Calculated properties

the reaction HCOOH* → COOH* + H* on Mo(321) precovered with 3.6 N(CH3)2 per nm², 1.11 nm² cell by RPBE//rev-vdW-DF2 (remark: any barrier to entering the layer is left out) => apparent activation energy relative to the gas-phase reactant -0.04 eV
a-InGaZnO (In:Ga:Zn = 1:3:2), O atom (bonded to 1 In and 2 Ga; 2.91 Å from the defect) at an O vacancy with one H 3.9 Å away (charge -1; as H on metal; the missing O was bonded to 1 Ga and 3 Zn; the metals nearest to the vacant site are Ga at 1.6 Å, Zn at 1.6 Å, Ga at 2.0 Å, Ga at 3.2 Å and Ga at 3.3 Å) by LAK on r2SCAN geometries (remark: such values missed their lab check; a learned potential made the glass; it may ionize in a larger cell; metals trap two of the electrons, and in HSE06 such forms are almost never as stable as charge +1; the sign means little, as η is near 1) => ¹⁷O quadrupolar coupling constant C_Q 4.22 MHz
AlSb (space group F-43m), H interstitial at the Al-core 30° Shockley partial dislocation, Burgers vector 1/6⟨112⟩, line along ⟨110⟩, glide plane (111), core structure: glide set, with its core atoms paired along the line, one defect per 17.5 Å of line by HSE06 on r2SCAN geometries (remark: the same calculation in r2SCAN missed its lab check in Si; includes the potential of a charged line, which depends on the cell) => binding energy to the dislocation (positive = attractive) for a mid-gap Fermi level, charge state +1 at the core and -1 in the bulk 1.34 eV, dislocation binding energy of the defect with charge +1, positive if attractive 1.76 eV, dislocation binding energy of the defect with charge -1, positive if attractive 0.13 eV
the gas-phase ligand exchange Ru(CH2CHCH2)2(cod) + Al(CH3)3 → Ru(CH2CHCH2)(CH3)(cod) + Al(CH2CHCH2)(CH3)2, cod: 1,5-cyclooctadiene by ωB97M-V//ωB97X-D3(BJ) (remark: not checked against measurements) => Δ$_r$H(298 K) 128.5 kJ/mol, reaction free energy ΔG at 100 °C and 1 bar 115.7 kJ/mol, reaction free energy ΔG at 200 °C and 1 bar 112.0 kJ/mol, reaction free energy ΔG at 300 °C and 1 bar 108.2 kJ/mol, reaction free energy ΔG at 400 °C and 1 bar 104.3 kJ/mol
OH-covered a-SiO$_2$ with 4.1 OH sites per nm², reaction (O)2SiHCl* + H2O → (O)2SiH(OH)* + HCl (co-reactant's ligand exchange; following O-H* + SiHCl3 → O-SiHCl2* + HCl and then O-H* + O-SiHCl2* → (O)2SiHCl* + HCl; the grafted Si is bonded to two O of the surface), 1.45 nm² supercell by rev-vdW-DF2//r2SCAN+rVV10 (remark: not checked against measurements; one patch of a glass that a learned potential made) => pre-reaction adsorption energy (negative = energetically favorable) -0.55 eV, reaction energy after byproduct desorption, relative to the separated reactants -0.12 eV, E(separated products) − E(separated reactants) at the best site found -0.22 eV, energy change on going from infinitely separated reactants to surface-bound products, before any desorb -0.45 eV, ΔE$_{des}$ (gaseous product) 0.33 eV
a-InGaZnO (In:Ga:Zn = 2:1:3), Ga atom (bonded to 4 O; 3.53 Å from the defect) at an O vacancy holding one H (charge +1; as H on metal; the missing O was bonded to 1 Ga and 3 Zn; nearest metals Zn at 1.8 Å, Zn at 2.0 Å, Zn at 2.3 Å, Ga at 2.9 Å and Zn at 3.4 Å) by HSE06 on r2SCAN geometries (remark: such values missed their lab check; a learned potential made the glass) => NQCC C_Q for Ga-71 5.5 MHz
the reaction CH3CH(CH2)CH3* → CH3C(CH2)CH3* + H* on Al-terminated NiAl(100) by RPBE//rev-vdW-DF2 (remark: not checked against measurements) => reaction energy with each species adsorbed separately -0.08 eV
amorphous In-Ga oxide (In:Ga = 1:1), Ga atom (bonded to 4 O; 2.95 Å from the defect) at an O vacancy holding two H (charge 0; as two H on metals; the missing O was bonded to 2 In and 1 Ga; nearest metals Ga at 1.7 Å, In at 2.2 Å, In at 2.2 Å, In at 3.6 Å and Ga at 3.7 Å) by HSE06 on r2SCAN geometries (remark: such values missed their lab check; a learned potential made the glass) => NQCC C_Q for Ga-71 20.6 MHz
bare Rh(111), band of the C-C stretch of CH3 bonded to C (one mode per cell) at the reacting site before the step Et* + H* → C2H6 (earlier: C2H6 dissociates at a bond to H), 1.0 nm² cell by PBEsol (remark: such values missed their lab check in r2SCAN+rVV10) => ν̃_harm 1003 1/cm
Co (space group P63/mmc), (40-43) surface, unreconstructed, terrace ending in a close pair of planes, vicinal to (10-11), lowest-energy edge termination in PBEsol, whose least coordinated atom is Co with 8 neighbours by LDA on rescaled PBEsol geometries (remark: not checked against measurements) => E$_{surf}$ 3.13 J m⁻²; vs observed: Co (phase not stated): mean surface energy 2.282 J/m² (high temperature, printed temperature unit doubtful)
amorphous In-Zn-O with In:Zn = 2:1, O atom (bonded to 4 In; to 3 In without the defect; 2.45 Å from the defect) at an O vacancy holding one H (charge +1; as H on metal; the missing O was bonded to 3 In and 1 Zn; nearest metals In at 1.9 Å, In at 2.3 Å, In at 2.3 Å, Zn at 2.7 Å and In at 3.3 Å) by r2SCAN (remark: such values missed their lab check; a learned potential made the glass) => ¹⁷O quadrupolar coupling constant C_Q 3.44 MHz, asymmetry η$_Q$ of the quadrupole coupling tensor 0.63
clean wz-ZnO(10-10) surface, F atom (in ClF2; bonded to Cl, and to Zn of the surface) of reacted ClF3 (split into ClF2 (on O and Zn) and F (on Zn)), coverage 0.75 × 10¹⁴ cm⁻² by r2SCAN on r2SCAN+rVV10 geometries (remark: other products may be lower; less sure, as electrons probably drifted into a level that the hole pulls down) => net Bader charge of the core-ionized fluorine atom, core-hole charge included 0.01 e, adsorbate's uptake of Bader electrons in response to core ionisation (overstates the charge transfer) 0.35
a-InGaZnO (In:Ga:Zn = 1:1:2), O atom (bonded to 1 Ga and 2 Zn; 3.10 Å from the defect) at an O vacancy with one H 3.4 Å away (charge -1; as H on metal; the missing O was bonded to 1 Ga and 3 Zn; the metals nearest to the vacant site are Zn at 1.5 Å, Ga at 1.6 Å, Zn at 2.8 Å, Zn at 3.3 Å and Zn at 3.4 Å) by r2SCAN (remark: such values missed their lab check; a learned potential made the glass; metals trap two of the electrons, and in HSE06 such forms are almost never as stable as charge +1) => ¹⁷O quadrupolar coupling constant C_Q 5.18 MHz, asymmetry η$_Q$ of the quadrupole coupling tensor 0.14
amorphous Ga-Zn oxide (Ga:Zn = 1:1), Ga atom (bonded to 4 O; 3.85 Å from the defect) (the higher in coupling of 2 such) at an O vacancy (charge +2; the missing O was bonded to 1 Ga and 3 Zn; nearest metals Ga at 2.1 Å, Zn at 2.7 Å, Zn at 2.8 Å, Zn at 2.9 Å and Ga at 3.2 Å) by HSE06 on r2SCAN geometries (remark: such values missed their lab check; a learned potential made the glass; includes a lasting rearrangement of the glass) => NQCC C_Q for Ga-71 18.8 MHz
ZrSiO$_4$ (space group I4$_1$/amd), F–Al complex (F$_{\mathrm{O}}$–Al$_{\mathrm{Si}}$), charge -1, spin 1/2, about Cs symmetry, nucleus: O with 1 Si at 1.62 Å and 2 Zr at 2.15 to 2.34 Å, 2.34 Å from the atom with the most spin by PBEsol on HSE06 geometries => isotropic hyperfine interaction with the oxygen-17 nucleus 2.00 MHz, ¹⁷O dipolar hyperfine coupling T (A∥ = a$_{iso}$ + 2T) 0.00 MHz, ¹⁷O quadrupole coupling constant -2.58 MHz, Voronoi atomic spin population ρ 0.006 electrons
GaAs (space group F-43m), As on Ga's site at the Ga core of the Lomer edge dislocation, Burgers vector 1/2⟨110⟩, line along ⟨110⟩, glide plane (001), core structure: 5/7 ring, one defect per 16.0 Å of line by r2SCAN (remark: this method missed its lab check in Si; includes the potential of a charged line, which depends on the cell; the crystal between the cell's cores is strongly sheared) => segregation energy to the dislocation with E$_F$ at VBM + 0.24 eV, sign chosen so that positive means attraction 2.07 eV, segregation energy to the dislocation with E$_F$ at VBM + 0.37 eV, sign chosen so that positive means attraction 1.94 eV
(Na, Nb) co-substituted perovskite CaTiO$_3$ (2 Na on Ca sites and 2 Nb on Ti sites per 8 formula units), one quasirandom arrangement, vanishing stress tensor, sp. gr. P1, pseudocubic directions labeled so that a ≤ b ≤ c by PBEsol (remark: the same calculation in PBEsol on the r2SCAN+rVV10 structure missed its lab check) => optical dielectric constant along the a axis 6.01, optical dielectric constant along the b axis 5.95, high-frequency dielectric constant along c 5.77
Ir(111), with a quarter layer of O in fcc hollows (2×2), band of the C-C stretch of CH bonded to two C and Ru (mixed with the bend of CH bonded to two C and Ru; C-C stretch of CH2 bonded to two C; the highest in wavenumber of 4 such; one mode per cell) at the reacting site after the step Ru(EtCp)2 → C14H17Ru* + H* (Ru(EtCp)2 dissociates at a C-H bond of an ethyl's CH3), 1.0 nm² cell by rev-vdW-DF2 (remark: the product may have lower forms) => mean bond distance of the stretching bonds 1.438 Å
reaction Hf(HCl)Cp(NH)Cl* → HfCp(NH)Cl* + HCl* on Hf/N-terminated HfN(100) by harmonic transition-state theory on r2SCAN+rVV10//rev-vdW-DF2 (remark: the same calculation in rev-vdW-DF2 missed its lab check on barriers; only an estimate, as no saddle converged; a reactant or product has no intact minimum) => log10 of the forward rate constant in s⁻¹ at 200 °C 10.3, log10 of the forward rate constant in s⁻¹ at 300 °C 10.6, log10 of the forward rate constant in s⁻¹ at 400 °C 10.9
hydroxylated monoclinic HfO2(-111), with 2.3 terminal OH and 2.3 bridging OH per nm², band of the Hf-O stretch of O bonded to Hf and Mo (mixed with the antisymmetric Hf-O stretch of O bonded to three Hf and Mo; the higher in wavenumber of 2 such; 2 modes per cell) at the reacting site after the step O-H* + O-MoO2Cl* → (O)2MoO2* + HCl (earlier: MoO2Cl2 binds at O-H and loses Cl as HCl), 1.3 nm² cell by r2SCAN+rVV10 (remark: such values missed their lab check in r2SCAN+rVV10; other bonds also changed, which the equation doesn't show; the product may have lower forms; less sure, as it couples to atoms that were held) => lowest harmonic frequency in the band 530 1/cm, harmonic wave number of the uppermost mode in the band 540 1/cm
Ta(NMe2)5 adsorbed on hydroxylated hexagonal La2O3(0001), with 10.0 OH per nm², coverage 0.83 per nm², intact by r2SCAN+rVV10 (remark: not checked against measurements; one of several forms of this termination; the surface is metastable, as it has a lower form; a bond of the surface opens) => adsorption energy (negative if bound) -1.39 eV
Si, Cu–Sn complex (Cu$_{\mathrm{i}}$–Sn$_{\mathrm{Si}}$), charge 0, spin 1/2, about C2v symmetry, nucleus: Sn with 4 Si at 2.53 to 2.59 Å and 1 Cu at 2.77 Å, part of the defect, 2.77 Å from the atom with the most spin by DD-PBE0 on HSE06 geometries (remark: probably depends on the cell's size; the isotropic part lacks core polarization) => isotropic component of the tin-119 hyperfine tensor -244 MHz, axial component b of the tin-119 hyperfine tensor (A∥ = A$_{iso}$ + 2b) -0.74 MHz
surface reaction IrCl(CO)$_3$(ads) → Ir(CO)$_3$(ads) + Cl(ads) on Al/Ir-terminated IrAl(110) initially covered with C$_2$H$_5$ at 3.9 per nm², surface cell area 1.02 nm² by rev-vdW-DF2 (remark: the saddle has no imaginary mode on a rigid slab) => Ir-Cl bond length in the transition state (breaking bond) 3.82 Å, total net Bader charge of the adsorbed species in the TS geometry -1.35 e, zero-point vibrational energy correction to the forward reaction barrier -0.01 eV
a-InGaZnO (In:Ga:Zn = 3:2:1), O atom (bonded to 3 In and 1 Zn at 2.11 to 2.22 Å), quenched structure 6, no defects by HSE06 on r2SCAN geometries (remark: such values missed their lab check; a learned potential made the glass; the sign means little, as η is near 1) => ¹⁷O quadrupolar coupling constant C_Q -3.56 MHz